Calculated properties

| crystal | symmetry | method | result |
|---|---|---|---|
| CrSO4 | Cmcm | r²SCAN+U | calculated least direct gap 1.13 eV |
| Pb3Sb2Te2S4 | R-3m | HSE | calculated least direct gap 0.61 eV; calculated band gap with spin-orbit coupling 0.23 eV; calculated least direct gap with spin-orbit coupling 0.23 eV |